Task: estimate the rev-vdW-DF2 result for Al(C2H5)2F adsorbed on Al-terminated Ni2Al3(10-11).
Answer: shortest bond from adsorbate Al to surface Al 2.65 Å, closest F(ads)–Al(surf) contact 1.83 Å, Al–C bond distance in the adsorbate 1.99 Å, r_max(C–C), adsorbate-internal bonds 1.54 Å and Al–F bond distance in the adsorbate 1.90 Å

Task: estimate the rev-vdW-DF2 result for surface-bound AlH2Cl on aluminum-terminated NiAl(100).
Answer: shortest bond from adsorbate Al to surface Al 2.74 Å, closest H(ads)–Al(surf) contact 1.70 Å, Al–Cl bond distance in the adsorbate 2.12 Å and longest Al–H bond in the adsorbed species 1.81 Å

Task: estimate the rev-vdW-DF2 result for AlI3 on acac-covered Al-terminated θ-CuAl2(001) (2.2 acac per nm²) (1.83 nm² cell, acac: acetylacetonate) (remark: the layer rearranges into a higher form than its reference, and a lower one may exist; the layer has a lower arrangement that the search missed).
Answer: shortest bond from adsorbate Al to surface Al 2.58 Å, closest I(ads)–Al(surf) contact 2.84 Å and longest Al–I bond in the adsorbed species 2.67 Å

Task: estimate the rev-vdW-DF2 result for Al(CH3)2 on Al-terminated RuAl(100) with 14.9 preadsorbed Al atoms per nm² (surface cell area 1.07 nm²) (remark: the layer is metastable).
Answer: shortest bond from adsorbate Al to surface Al 2.66 Å, Al–C bond distance in the adsorbate 1.98 Å and C–H bond distance in the adsorbate 1.10 Å